First-principles data

r²SCAN gives Ir<sub>3</sub>Ga<sub>2</sub>Al (P4/mmm, tetragonal) (+1.5% biaxial strain in the (001) plane, other dimensions held) a mean NN distance of 2.634 angstrom, a shortest bond length from Ir to its first coordination sphere of 2.626 angstrom and a distance from iridium to the furthest atom in its first coordination sphere of 2.643 angstrom.
r²SCAN predicts that La<sub>3</sub>Ag (P4/mmm, tetragonal) (on the lattice of La3Cu) has a mean NN distance of 3.358 angstrom and an Ag-site bond length averaged over the 8 nearest neighbours of 3.264 angstrom.